Calculated properties

Formula, System, Theory, Remark, Result
amorphous Ga-Zn-O with Ga:Zn = 1:2, "Ga atom (bonded to 4 O at 1.82 to 1.88 Å) (the higher in coupling of 2 such), melt-quench model no. 2, without defects", r2SCAN with semicore states, such values missed their lab check; a learned potential made the glass, ⁷¹Ga quadrupole coupling constant (C_Q) 21.0 MHz
gas-phase dissociative ionization e⁻ + SiH3(OMe) → SiH2(OMe)⁺ + H + 2 e⁻, -, r2SCAN-D4//ωB97X-D3(BJ), not checked against measurements, "E_th (thermochemical, 0 K) 10.89 eV"
bare NiAl(110), "Cl atom (bonded to Al, and to Al of the surface) of intact adsorbed AlMe2Cl, coverage 1.08 per nm²", PBEsol ΔSCF on r2SCAN+rVV10 geometries, not checked against measurements, "core-level Cl 2p3/2 binding-energy shift (relative to Cl bonded to Al in gaseous AlMe2Cl, after adding the adsorbate-free surface's work function) -1.86 eV"
Si substituting for Cu at the coincidence interface of Al-terminated θ-CuAl2(001) with O-terminated α-quartz SiO2(0001), "solute on an Cu site, 2.2 Å from the interface, 1.08 nm²/solute, 3:5 matched surface cells, rotated 15°, SiO2 strained by 3.5%/-0.4%", r²SCAN, "not checked against measurements; an idealized interface, with no sites tried inside the SiO2; the partner has distorted", energy of the segregated solute minus that of the solute on a substitutional site in bulk CuAl2 0.21 eV